compound; space group; system; functional; remark; result
homogeneous gas-phase protolytic reaction between TiBr₄ and CH₃CH₂OH producing Ti(CH₃CH₂O)Br₃ and HBr; -; -; PBE0-D3(BJ)//ωB97X-D3(BJ); the same calculation in ωB97M-V missed its lab check on transition metals' reaction enthalpies; ΔHr(T = 298 K) -19.9 kJ mol⁻¹
Cl transfer to the surface (SiH₂Cl₂* → SiH₂Cl* + Cl*) on the Si-terminated Mo₃Si(110) slab with a preadsorbed I layer of 5.9 atoms nm⁻²; -; 1.35 nm² surface supercell; harmonic transition-state theory on rev-vdW-DF2; "this method missed its lab check on clean surfaces' barriers; the saddle has no imaginary mode on a rigid slab; the layer rearranges into a higher form than its reference, and a lower one may exist; any barrier to entering the layer is left out; DFT didn't follow the whole path"; log10 γ (reaction probability per gas-phase collision with the surface, no blocking by the layer, 300 °C) -18.8
zinc-blende GaAs; -; Mo replacing Ga (MoGa), most stable geometry for each charge state; HSE06; the spin is unsure; "charge-state transition level (0/+) referenced to the VBM 0.80 eV; d(ET − EV)/dp, +1/0 level -14 meV/GPa; rate of change with pressure of EC − ET for the (+1/0) level 131 meV/GPa"
bare AlN(101̄0); -; "band of the antisymmetric C-H stretch of CH3 bonded to N (the highest in wavenumber of 3 such; one mode per cell) at the reacting site after the step Hf(NMe2)4 → Hf(NMe2)3* + NMe2*, 0.9 nm² supercell"; HSE06-D3(BJ); "not checked against measurements; this method's intensities are noisy here, and weak ones by twofold or more; the product may have lower forms"; infrared band strength per cell for out-of-plane polarisation 0.0 km/mol
amorphous phase of In-Ga-Zn-O with 10:1:1 cation stoichiometry; -; O atom (bonded to 4 In at 2.14 to 2.28 Å), non-defective cell, melt-quench realization 6; LAK on r²SCAN geometries; "such values missed their lab check; a learned potential made the glass"; nuclear quadrupole coupling constant C_Q of ¹⁷O 3.23 MHz
the aqueous reaction HF + [SiF3(SiH2BH3)]⁻ → SiF4 + [SiH3(BH3)]⁻; -; undissociated molecules at 1 mol/L in pure water, no explicit solvent; ωB97M-V/C-PCM//B3LYP-D4; "checked against only a few measurements; continuum solvation is poor at so high a charge"; Gibbs free energy change for the reaction at 25 °C -105.6 kJ mol⁻¹
Sn substituting for Rh at the Σ3 (111)[1-10] symmetric tilt grain boundary in CsCl-type RhAl; -; one solute atom per 0.61 nm²; RPBE; "not checked against measurements; the fracture surfaces are metastable"; Rice-Wang strengthening energy per solute atom (positive = strengthening, negative = embrittling), solute in its most stable site on either fracture surface -2.56 eV
Al3 In1 P4; #215; vanadium replacing Al, chemically ordered alloy; HSE06; this method missed its lab check on levels; "zero-phonon line (ZPL) for hole capture at q = -1 1.81 eV; structural relaxation energy after a defect of charge -1 captures a hole 0.18 eV; mean energy of the phonons coupled to hole capture by a centre of charge -1 41 meV; lower-bound Huang-Rhys factor for capture of a hole by the defect with charge -1 4.4; classical barrier for nonradiative hole capture in charge state -1 3.70 eV; vertical emission energy for radiative hole capture by the -1 state 1.63 eV"
InGaZnO4; P2/m; Ga on Zn's site next to interstitial O, with its cations ordered, net spin 0 μB at charge +1 and 1 μB at charge 0, in a metastable form at charge +1; DD-r²SCAN; "a lower electronic state was found; one charge is never the lowest (negative U); the pair isn't bound at some charges; such values missed their lab check"; E_rel (q = +1, from the q = 0 geometry) 2.97 eV
H-covered Ru(101̄0) at a coverage of 1.1 H atoms/nm², starting from the clean surface; -; surface unit cell of 0.92 nm²; r²SCAN+rVV10; "from a provisional projection; r2SCAN+rVV10's magnetism here may be an artefact"; "bond-averaged H-Ru ICOHP for added H atoms with Ru coordination number 2 -2.14 eV; ⟨ICOBI⟩(H–Ru), added H, CN_Ru = 2 0.34"
H/Si(100)-(2×1) (1 ML, one H per dimer atom); -; "C atom (in C5H13O2Si; bonded to 3 H and O; one of 2 alike) of the adsorbed product of the step Si-H* + Si(nPr)(OMe)3 → Si-Si(nPr)(OMe)2* + MeOH, adsorbate coverage of 0.85 per nm²"; PBEsol ΔSCF on r²SCAN+rVV10 geometries; "not checked against measurements; the product may have lower forms"; core-level C 1s binding-energy shift (relative to C bonded to 3 H and O in gaseous Si(nPr)(OMe)3, a mean over 3 such atoms) -1.31 eV
reaction NiCp(NO)* → Ni(Cp)* + NO* on Ni-terminated δ-Ni2Si(100) (axes b < a < c) precovered with 5.7 CH3 per nm²; -; 1.05 nm² surface supercell; optB88-vdW//rev-vdW-DF2; "the same calculation in rev-vdW-DF2 missed its lab check on clean surfaces' barriers; the layer rearranges into a higher form than its reference, and a lower one may exist; DFT didn't follow the whole path; it binds differently on the clean surface"; transition-state energy relative to that on the clean surface, both referenced to the gas phase 1.32 eV
reaction Al(CH3CH(CH2)CH3)(acac)* → Al(acac)* + CH3CH(CH2)CH3* on Al/Cu-terminated θ-CuAl2(101); -; acac: acetylacetonate; rev-vdW-DF2; -; "d(Al–C) at the transition state for the bond being cleaved 2.46 Å; magnitude of the TS imaginary frequency with the slab atoms held fixed 88 cm-1; net QTAIM charge on the adsorbate in the transition state -0.97 e; ΔZPE‡ (forward) -0.04 eV"
NbN; P-6m2; Bi migration by the vacancy mechanism, on Nb's site, paired with a vacancy of Nb, rich limits set by the pure elements or spontaneous vacancies, ignoring other compounds; PBEsol on r²SCAN geometries; "the same calculation in r2SCAN missed its lab check; diffusion in real samples may be far faster"; "Nb-rich activation energy for diffusion via equilibrium vacancies 6.26 eV; N-rich activation energy for diffusion via equilibrium vacancies 3.60 eV"
gaseous Zr(O)H; -; name: hydridooxozirconium; G0W0@ωB97X-D3(BJ)//ωB97X-D3(BJ); not checked against measurements; "vertical ionization energy from occupied level 1 (counted from the HOMO, degenerate levels as one) 7.0 eV; vertical ionization energy from occupied level 2 (counted from the HOMO, degenerate levels as one) 10.2 eV; vertical ionization energy from occupied level 3 (counted from the HOMO, degenerate levels as one) 11.4 eV; vertical ionization energy from occupied level 4 (counted from the HOMO, degenerate levels as one) 11.6 eV; vertical ionization energy from occupied level 5 (counted from the HOMO, degenerate levels as one) 25.8 eV; vertical ionization energy from occupied level 6 (counted from the HOMO, degenerate levels as one) 36.9 eV"
a-SiO₂ slab with a surface OH concentration of 4.1 per nm²; -; reaction O-H* + MgCp2 → O-Mg(C5H5)* + CpH (first ligand exchange), 1.45 nm² surface cell; r²SCAN+rVV10; "one patch of a glass that a learned potential made; the reference surface relaxed to a lower form"; "TS bond length of the new H-C bond 1.39 Å; TS bond length of the new Mg-O bond 2.00 Å; saddle-point distance R(O···H) of the bond broken in the reaction 1.24 Å; Mg-C distance at the transition state (a bond that the reaction breaks, shortest of 5) 2.62 Å; Mg-C distance at the transition state (a bond that the reaction breaks, longest of 5) 3.65 Å; transition-state ν_imag (lower bound) 920 cm-1"